BGaNi3 (110) (Pm-3m, No. 221), no spin / r²SCAN / surface energy: 1.59 J/m2
CaO4S (310) (I4_1/amd, No. 141) / r²SCAN / surface energy: 0.49 J/m2
Ga3Mo2Ta7 (203) (P4_2/mmc, No. 131) / r²SCAN / surface energy: 2.36 J/m2
IrNb6Si (101) (P-4m2, No. 115) / r²SCAN / surface energy: 2.47 J/m2
PdPt2Ta (001) (Pmmn, No. 59) / r²SCAN / surface energy: 1.91 J/m2
CaNd3Sc4Te8 (20-21) (P6_3mc, No. 186) / r²SCAN / surface energy: 0.69 J/m2
AuCl6Ge2Li (100) (Pa-3, No. 205) / r²SCAN / surface energy: 0.09 J/m2
BCdNaS3 (010) (Cc, No. 9) / r2SCAN+rVV10 / surface energy: 0.65 J/m2
Mg4GeP4 (P-43m), (210) surface / r²SCAN / surface energy: 0.28 J/m2
B2LaN3 (20-1) (P2_1, No. 4) / r²SCAN / surface energy: 1.07 J/m2
RuTe2 (Pa-3), (100) surface / r²SCAN / surface energy: 0.89 J/m2
BBe2CuS4 (110) (I-4, No. 82) / r²SCAN / surface energy: 1.05 J/m2
At3PbRb (11-20) (R3c, No. 161) / r2SCAN+rVV10 (remark: perhaps lowered by a distortion) / surface energy: 0.19 J/m2
Mg3P2 (01-11) (P-3m1, No. 164) / r²SCAN / surface energy: 0.64 J/m2
C4LaSr (11-2) (C2/m, No. 12) / r²SCAN / surface energy: 0.54 J/m2
BTaW2 (107) (Pmmn, No. 59) / r²SCAN / surface energy: 3.56 J/m2